DFT results

* ScAlO3 (R32): DFT-PBEsol (remark: doubtful) hole effective mass (harmonic mean over directions) 1.773 m_0
* ScAlN₂ (P3m1): DFT-PBEsol (remark: doubtful) hole effective mass (harmonic mean over directions) 7.827 m_0
* ZrO₂ (P4₂/nmc), -3.6% biaxial strain in the (110) plane, other dimensions held: DFT-PBE (remark: doubtful) hole effective mass (harmonic mean over directions) 1.064 m_0
* Al2Ga2P3As (Pm), at 1.5 GPa: GLLB-SC hole effective mass (harmonic mean over directions) 0.355 m_0